formula & system & theory & remark & harmonic vibrational wavenumber ν̃ [cm^-1] & harmonic freq. (deuterated, H → D) [cm^-1] \\
\hline
amorphous SiO$_{2}$ surface model (OH coverage = 4.1 nm⁻²) & band of the Si-O stretch of O bonded to Hf and Si (mixed with the antisymmetric Hf-O stretch of O bonded to Hf and Si; the lower in wavenumber of 2 such; one mode per cell) at the reacting site after the step (O)2HfCl2* + H2O → (O)2HfCl(OH)* + HCl (earlier: HfCl4 binds at O-H and loses Cl as HCl, then the grafted group loses Cl as HCl to another O-H), 1.5 nm² cell & r2SCAN+rVV10 & such values missed their lab check in r2SCAN+rVV10; one small patch, and a learned potential made the glass; the product may have lower forms & 1028 & 1025 \\